1. interstitially C-doped Σ5 (210)[001] symmetric tilt GB in CsCl-type NiAl, GB solute coverage = 1.36 atoms nm⁻²: PBEsol (remark: not checked against measurements) segregation energy from the same sort of site in bulk NiAl (negative if bound) at the most stable site -1.86 eV